individual Ag atom on the (100) surface of Nb by r2SCAN+rVV10 => d(ad–Nb), shortest, most stable site 2.92 angstrom, perpendicular height over the clean surface's highest atom, in the most favorable site 1.96 angstrom, Bader charge at the lowest-energy site -0.63 e, adatom local spin magnetic moment, magnitude, by Hirshfeld analysis at the energetically most favorable site 0.00 Bohr magnetons